Simulation summary

At the PET-OMat-S (machine-learned potential) level, CsRb2As (Fm-3m) shows a formation energy from the elements of -0.2 eV atom⁻¹.
At the HSE06 level, BaCuZn2 intermetallic (R-3m) shows a cell volume per atom of 25 Å³ per atom.